Computed values

r2SCAN+rVV10 on rescaled r2SCAN geometries run on ruthenium metal (P63/mmc), vacancy-trapped argon (remark: not checked against measurements; the small cell strains the interstitial, raising its energy) finished: log10 of the vacancy concentration per host atom required to trap 50% of the Ar at 100 °C = -112.4, log10 of the vacancy concentration per host atom required to trap 50% of the Ar at 400 °C = -62.8, log10 of the vacancy concentration per host atom required to trap 50% of the Ar at 800 °C = -39.8
r2SCAN+rVV10 on rescaled r2SCAN geometries run on titanium monosilicide (Pnma), argon trapped by the titanium vacancy (remark: not checked against measurements; the small cell strains the interstitial, raising its energy) finished: log10 of the vacancy concentration per host atom required to trap 50% of the Ar at 100 °C = -62.5, log10 of the vacancy concentration per host atom required to trap 50% of the Ar at 400 °C = -34.9, log10 of the vacancy concentration per host atom required to trap 50% of the Ar at 800 °C = -22.1
DFT (r2SCAN) run on rhodium aluminide (Pm-3m), argon trapped by the aluminum vacancy (remark: not checked against measurements; the small cell strains the interstitial, raising its energy) finished: log10 of the vacancy concentration per host atom required to trap 50% of the Ar at 100 °C = -94.8, log10 of the vacancy concentration per host atom required to trap 50% of the Ar at 400 °C = -52.3, log10 of the vacancy concentration per host atom required to trap 50% of the Ar at 800 °C = -32.6